BeWO4 (I-4), (123) surface
functional: r²SCAN+rVV10
E_surf: 0.59 J m⁻²

tetragonal ordered Hf₀.₅Zr₀.₅Ga₃ (I4mm), (116)-oriented surface
functional: GGA-PBEsol
E_surf: 1.36 J m⁻²

B19 MoIr, (011)-oriented surface
functional: r²SCAN
E_surf: 2.92 J m⁻²

hexagonal NaTaTe₂ (P6₃/mmc), (101̄0)-oriented surface
functional: r²SCAN
E_surf: 0.34 J m⁻²

Sc2RuAl (Fm-3m), (331) surface
functional: r²SCAN
E_surf: 1.63 J m⁻²

tetragonal Zr₂Nb₁₂N (P4mm), (001)-oriented surface
functional: r²SCAN
E_surf: 1.68 J m⁻²

monoclinic Pt₂P₂HS₂Cl (Pc), (010)-oriented surface
functional: r²SCAN
E_surf: 0.85 J m⁻²

orthorhombic Cs₂K₃O (Immm), (114)-oriented surface
functional: GGA-PBEsol
remark: perhaps lowered by a distortion
E_surf: 0.07 J m⁻²

AlCl3 (R-3c), (11-23) surface
functional: r²SCAN
E_surf: 0.11 J m⁻²

monoclinic La₃CuO₆ (P2/m), (110)-oriented surface
functional: r²SCAN+U+rVV10
E_surf: 0.98 J m⁻²

cubic Sc₄PtAu₃ (Im3̄m), (110)-oriented surface
functional: r²SCAN
E_surf: 1.22 J m⁻²

Sr8As5Br (I-4), (110) surface
functional: r²SCAN+rVV10
E_surf: 0.74 J m⁻²

SrGa2O4 (P21/m), (101) surface
functional: r²SCAN
E_surf: 0.92 J m⁻²

tetragonal Ca₈GeSb (P4mm), (201)-oriented surface
functional: r²SCAN+rVV10
E_surf: 0.62 J m⁻²

tetragonal CsAu₉Ga₁₆ (P4/mmm), (001)-oriented surface, another termination
functional: r²SCAN+rVV10
E_surf: 0.59 J m⁻²

rhombohedral ScZrGeTe (R3m), (101̄7)-oriented surface
functional: r²SCAN
E_surf: 0.87 J m⁻²

rhombohedral Cd₆InSb₄I₃ (R3), (112̄3)-oriented surface
functional: r²SCAN+rVV10
remark: may be polar
E_surf: 0.46 J m⁻²

MgInGa2 (P4/mmm), (100) surface
functional: r²SCAN
E_surf: 0.57 J m⁻²

hexagonal Ir₆Sn₅Bi (P6̄2m), (213̄0)-oriented surface
functional: r²SCAN
E_surf: 1.38 J m⁻²

YZn3 (Pnma), (001) surface
functional: r²SCAN
E_surf: 1.27 J m⁻²

trigonal LiY₆Al₃Se₁₄ (P3), (21̄1̄1)-oriented surface
functional: r²SCAN+rVV10
E_surf: 0.74 J m⁻²

rhombohedral NiMnAl₂O₆ (R3), (011̄2)-oriented surface
functional: r²SCAN+U
remark: may be polar
E_surf: 1.66 J m⁻²

CuAu-ordered CuAlSe₂, (001)-oriented surface
functional: r²SCAN
remark: may be polar
E_surf: 1.28 J m⁻²

Li4Ag3Se (Cmcm), (041) surface
functional: r²SCAN
E_surf: 0.64 J m⁻²

MgPd2Ag (I4/mmm), (213) surface
functional: r²SCAN
E_surf: 1.40 J m⁻²

hexagonal YSF (P6̄m2), (112̄1)-oriented surface
functional: r²SCAN
E_surf: 0.86 J m⁻²

trigonal Ba₃Sn₂SbO₉ (P3̄m1), (022̄1)-oriented surface
functional: r²SCAN
E_surf: 0.84 J m⁻²

tetragonal SrPd₂Al₂ (P4/nmm), (113)-oriented surface
functional: r²SCAN
E_surf: 1.09 J m⁻²

LaBiO4 (C2/c), (11-1) surface
functional: r²SCAN
remark: may be polar
E_surf: 0.97 J m⁻²

orthorhombic TaW₂B (Cmcm), (041)-oriented surface
functional: r²SCAN
E_surf: 3.39 J m⁻²

cubic Bi₃Co₃O₁₁ (Pn3̄), (100)-oriented surface
functional: r²SCAN
E_surf: 0.81 J m⁻²

BeSiAs2 (P-42c), (102) surface
functional: r²SCAN
remark: may be polar
E_surf: 1.07 J m⁻²